PW6B95-D3(BJ)//ωB97X-D3(BJ) run on intermediate in the addition reaction MoO2F2 + HCHO → Mo(HCOO)(OH)F2 in the gas phase, singlet, whose only reacting bonds are the old H-C and the new C-O (remark: not checked against measurements) finished: enthalpy at 298 K relative to the separated reactants = -13.9 kJ/mol
r²SCAN run on amorphous phase of InGaZnO4 (270 K/ps quench), Zn atom (neighbours O at 1.89, 1.91, 1.93 and 2.08 Å; nearest metal Ga at 2.78 Å; 4.06 Å from the defect) at an O vacancy (charge +1; the missing O was bonded to 2 In and 1 Ga; nearest metals Ga at 1.8 Å, In at 2.0 Å, In at 2.5 Å, Ga at 3.5 Å and In at 3.5 Å) (remark: not checked against measurements; a learned potential made the glass; the isotropic part lacks core polarization; this form is never the stable one in HSE06) finished: isotropic ⁶⁷Zn hyperfine coupling = 10.3 MHz, principal ⁶⁷Zn hyperfine value (smallest in size) = 9.5 MHz, principal ⁶⁷Zn hyperfine value (middle in size) = 9.6 MHz, principal ⁶⁷Zn hyperfine value (largest in size) = 11.8 MHz
r²SCAN+rVV10//rev-vdW-DF2 run on decomposition of surface-bound HCN to surface-bound CH and N on Rh(111) with 2.0 coadsorbed CN per nm², cell cross-section 1.01 nm^2 (remark: the same calculation in rev-vdW-DF2 missed its lab check on clean surfaces' barriers; any barrier to entering the layer is left out; the slab's lower magnetic state isn't used) finished: energy of the transition state relative to the gas-phase reactant = -0.83 eV
ωB97M-V with measured sublimation enthalpies and rev-vdW-DF2's formation energy of the solid run on reaction Co(CO)3(NO)(g) + 2 SiH3N(CH3)2(g) → CoSi2(s) + CH3NCH2(g) + HCN(g) + 4 CO(g) + 6 H2(g) + 1/2 N2(g) (remark: this method missed its lab check) finished: reaction enthalpy at 298 K = 0.27 eV
harmonic transition-state theory on r²SCAN+rVV10//rev-vdW-DF2 run on decomposition of adsorbed Ir(hfac)(CO)2 to adsorbed Ir(CO)2 and adsorbed hexafluoroacetylacetonate on Ir(211), hfac: hexafluoroacetylacetonate (remark: the same calculation in rev-vdW-DF2 missed its lab check on barriers) finished: log10 of the forward rate constant in s⁻¹ (200 °C) = 9.4, log10 of the forward rate constant in s⁻¹ (300 °C) = 10.0, log10 of the forward rate constant in s⁻¹ (400 °C) = 10.5, log10 of the backward rate constant in s⁻¹ (300 °C, per site at unit coverages) = 3.1, log10 of the reaction probability per collision from the gas (300 °C) = 0.0
r²SCAN run on adsorbed Cu atom on fcc-Cu(111), bulk-truncated surface (remark: this method missed its lab check) finished: migration barrier = 0.05 eV, activation energy of diffusion, formation plus migration = 0.94 eV
r²SCAN-D4//ωB97X-D3(BJ) run on gas-phase dissociative ionization e⁻ + AlH(tBu) → Al(tBu)⁺ + H + 2 e⁻ (remark: not checked against measurements) finished: thermochemical threshold energy at 0 K = 9.01 eV
HSE06-D3(BJ)//r²SCAN+rVV10 run on amorphous SiO2 with 4.1×10¹⁴ OH/cm², reaction O-H* + Si2Cl6 → O-SiCl3* + SiHCl3, simulation cell cross-section 1.45 nm² (remark: r2SCAN+rVV10 missed its lab check on barriers; a lower path may exist; one patch of a glass that a learned potential made; the slab has a lower form) finished: activation barrier (from the adsorbed state) = 1.73 eV, transition-state energy (relative to the separated reactants) = 0.76 eV
r²SCAN run on amorphous In-Zn oxide (In:Zn = 1:5), O atom (bonded to 1 In and 3 Zn; to 1 In and 4 Zn without the defect; 1.92 Å from the defect) at an O vacancy (charge +2; the missing O was bonded to 4 Zn; nearest metals Zn at 1.9 Å, Zn at 2.0 Å, Zn at 2.1 Å, Zn at 2.5 Å and Zn at 2.9 Å) (remark: such values missed their lab check; a learned potential made the glass; the sign means little, as η is near 1) finished: quadrupole coupling C_Q of ¹⁷O = -1.66 MHz, field-gradient asymmetry η = 0.93
rev-vdW-DF2//r²SCAN+rVV10 run on GeH4 precursor or reactant on a fluorinated monoclinic ZrO2(-111) surface with 18.0 fluorine atoms per nm², coverage 0.75 × 10¹⁴ cm⁻², molecular state (remark: not checked against measurements; the surface is metastable, as it has a lower form) finished: adsorption energy (negative if bound) = -0.23 eV
rev-vdW-DF2 run on hydroxylated m-HfO2(-111) with 2.3 terminal and 2.3 bridging OH groups per nm², band of the skeletal bend at W bonded to five F and two O (mixed with the Hf-F stretch of F bonded to Hf and W; skeletal bend at Hf bonded to F and six O; the 2nd highest in wavenumber of 3 such; 3 modes per cell) at the reacting site after the step O-H* + WF6 → O-WF5* + HF, supercell cross-section 1.3 nm² (remark: not checked against measurements; the product may have lower forms; less sure, as it couples to atoms that were held) finished: infrared intensity (per cell, field normal to the surface) = 7.8 km/mol
r²SCAN+rVV10 run on (110) face of silicon in which every outermost atom carries one hydrogen atom, reaction SiH4 → SiH3* + H* (opening one of the surface's Si-Si bonds), simulation cell cross-section 1.25 nm² (remark: this method missed its lab check on barriers) finished: activation barrier (from the adsorbed state) = 2.57 eV, transition-state energy (relative to the separated reactants) = 2.42 eV
r²SCAN on r²SCAN+rVV10 geometries run on Mo(110)-(2×1) with 0.5 ML of O in threefold hollow sites, C atom (bonded to 2 O and C) of intact adsorbed tBuCOOH, surface concentration Γ = 0.89 nm⁻² finished: Bader charge of C (ground state) = 1.52 e, Bader charge of C (with the core hole, counting its charge) = 0.34 e, adsorbate's gain of Bader electrons with the core hole (which overstates the charge transfer) = 0.97
PBE0-D3(BJ) run on gaseous AgCl(CO) finished: dipole moment = 5.66 D, HOMO energy = -7.72 eV, calculated HOMO-LUMO gap = 5.13 eV, zero-point energy = 22.2 kJ/mol, standard entropy at 298 K = 301 J/(mol K), harmonic wavenumber of the strongest infrared band = 2252 cm-1
r²SCAN+rVV10 run on free-standing α-Al2O3 in the corundum structure (R-3c, (10-10) slab, thickness = 12 cation layers), 3 adsorbed NH3 per face per 62 Å² surface unit cell, indices based on a 4.8 × 4.8 × 13.0 Å unit cell (remark: not checked against measurements; sensitive to the arrangement of H) finished: magnitude of the difference between its faces' vacuum levels = 0.00 eV
rev-vdW-DF2 run on SiH2Cl adsorbed on Si-terminated Mo5Si3(110) (remark: some starts fell apart, so it may be short-lived) finished: net Bader charge on the adsorbate = -0.28 e, work function change on adsorption (one adsorbate per 1.01 nm²) = 0.21 eV, highest harmonic wavenumber of the adsorbate = 2115 cm-1